DFT results

Q: What does DFT (r2SCAN) give for GeAsTe (Pnna)?
A: The bulk modulus is 16 GPa.

Q: What does r2SCAN+rVV10 give for ScRhO3 (R3c)?
A: The bulk modulus is 221 GPa.

Task: estimate the DFT (r2SCAN) result for Sn2OIF (Ama2).
Answer: bulk modulus 19 GPa

Q: What does DFT (r2SCAN) give for AlB2 (I4_1/amd)?
A: The bulk modulus is 207 GPa.
Experimentally, AlB2 (P6/mmm) has a bulk modulus of 170 GPa.

Q: What does DFT (r2SCAN) give for HoOs3IrP12 (R-3)?
A: The bulk modulus is 188 GPa.

Task: estimate the r2SCAN+U result for KTP-type TlTiO(AsO4).
Answer: bulk modulus 72 GPa

Task: estimate the DFT (r2SCAN) result for MnFeSi4 (Cmce).
Answer: bulk modulus 175 GPa

Task: estimate the r2SCAN+rVV10 result for Li3Mg2CdBi3 (Imm2).
Answer: bulk modulus 36 GPa

Q: What does r2SCAN+rVV10 give for ordered Rb0.75K0.25Te (Pbam)?
A: The bulk modulus is 17 GPa.

Task: estimate the r2SCAN+U result for MnCrVO6 (P-42_1m).
Answer: bulk modulus 236 GPa

Task: estimate the r2SCAN+rVV10 result for NiPtS2 (Pmna).
Answer: bulk modulus 133 GPa

Task: estimate the DFT (r2SCAN) result for HfBi (Cmcm).
Answer: bulk modulus 94 GPa

Task: estimate the DFT (r2SCAN) result for AgRhS2 (R-3m).
Answer: bulk modulus 98 GPa

Q: What does DFT (r2SCAN) give for FePt3Be2 (P4/mmm)?
A: The bulk modulus is 224 GPa.

Task: estimate the DFT (r2SCAN) result for Zn2Si5O12 (P21).
Answer: bulk modulus 33 GPa

Q: What does DFT (r2SCAN) give for Al4BCP (Imma)?
A: The bulk modulus is 126 GPa.

Q: What does DFT (r2SCAN) give for Tl2Ba2Bi2Mg11F34 (P-1)?
A: The bulk modulus is 60 GPa.

Q: What does DFT (r2SCAN) give for Ag2Zn2GeSiTe6 (P2_1)?
A: The bulk modulus is 26 GPa.

Task: estimate the DFT (r2SCAN) result for Al2SeO6 (P4_2/mnm).
Answer: bulk modulus 232 GPa

Task: estimate the DFT (PBEsol) result for WAlGe (P3_212).
Answer: bulk modulus 189 GPa

Q: What does DFT (r2SCAN) give for Ba3InP3 (Cmce)?
A: The bulk modulus is 42 GPa.

Task: estimate the DFT (r2SCAN) result for Sr2Pt7AlAs3 (I-4m2).
Answer: bulk modulus 137 GPa

Task: estimate the DFT (r2SCAN) result for Li2In2AlGe2As (Imm2).
Answer: bulk modulus 55 GPa

Task: estimate the DFT (r2SCAN) result for LaMgCo (Cmcm).
Answer: bulk modulus 42 GPa

Task: estimate the DFT (r2SCAN) result for LiPaO3 (R-3c).
Answer: bulk modulus 131 GPa

Task: estimate the DFT (r2SCAN) result for pyrochlore Ca2Ta2O7.
Answer: bulk modulus 164 GPa

Q: What does DFT (r2SCAN) give for Cs2RbGaOS2 (P2_1/c)?
A: The bulk modulus is 20 GPa.

Task: estimate the DFT (r2SCAN) result for BaRu4O8 (I4/m).
Answer: bulk modulus 141 GPa

Task: estimate the DFT (r2SCAN) result for Si5N6 (P2_1/m).
Answer: bulk modulus 112 GPa

Q: What does DFT (r2SCAN) give for SrLa2B15H2 (I4/mmm)?
A: The bulk modulus is 127 GPa.

Task: estimate the DFT (r2SCAN) result for ordered Sn0.25Ge0.75O2 (Immm).
Answer: bulk modulus 234 GPa

Q: What does r2SCAN+U give for LiNiO2 (P21/c)?
A: The bulk modulus is 137 GPa.